MACE-MPA-0 (machine-learned potential) gives triclinic Co2NiRu5Ge2Si6 (space group P1, triclinic) a mixing energy relative to CoNi3GeSi3 and CoRu3GeSi3 in the R3 structure of -1.257 meV/atom.